{"formula": "silver indium sulfide", "sg": "P3m1", "xc": "PBEsol", "remark": "doubtful", "avg. Fermi velocity vF [10⁵ m/s]": 2.465}
{"formula": "InPdTiZr", "sg": "P4mm", "xc": "LDA", "remark": "doubtful", "avg. Fermi velocity vF [10⁵ m/s]": 2.770}
{"formula": "RhReZr2", "sg": "P4/mmm", "xc": "AM05", "remark": "doubtful", "avg. Fermi velocity vF [10⁵ m/s]": 4.570}
{"formula": "ordered Ta0.5Nb0.5Pd", "sg": "P4/mmm", "xc": "LDA", "remark": "doubtful", "avg. Fermi velocity vF [10⁵ m/s]": 4.739}
{"formula": "ZnPtPd2", "sg": "P4/mmm", "xc": "LDA", "remark": "doubtful", "avg. Fermi velocity vF [10⁵ m/s]": 3.773}
{"formula": "Cu2RhSc", "sg": "P4/mmm", "xc": "r²SCAN", "remark": "doubtful", "avg. Fermi velocity vF [10⁵ m/s]": 4.889}
{"formula": "TiIrCoAl", "sg": "F-43m", "xc": "PBEsol", "avg. Fermi velocity vF [10⁵ m/s]": 3.360, "shear modulus (VRH average) [GPa]": 95.95, "Young's modulus E in the Hill approximation [GPa]": 251.2, "elastic stiffness coefficient c11 [GPa]": 301.8, "elastic stiffness coefficient c12 [GPa]": 177.8, "elastic stiffness coefficient c44 [GPa]": 128.6}
{"formula": "GaNb", "sg": "Cmcm", "case": "under biaxial strain of -1.5% in the (010) plane, other dimensions fixed", "xc": "r²SCAN", "avg. Fermi velocity vF [10⁵ m/s]": 4.716, "strain-induced change in total energy [meV/atom]": 9.650, "average in-plane stress (tensile positive) [GPa]": -6.472}
{"formula": "Al2CuNi", "sg": "R3m", "xc": "r²SCAN", "remark": "doubtful", "avg. Fermi velocity vF [10⁵ m/s]": 6.153}
{"formula": "GaCdPt2", "sg": "P4/mmm", "xc": "LDA", "remark": "doubtful", "avg. Fermi velocity vF [10⁵ m/s]": 8.809}
{"formula": "MoSi", "sg": "P4/nmm", "xc": "HSE06", "remark": "doubtful", "avg. Fermi velocity vF [10⁵ m/s]": 5.473}
{"formula": "TaRhNi2", "sg": "I4/mmm", "xc": "LDA", "avg. Fermi velocity vF [10⁵ m/s]": 2.263}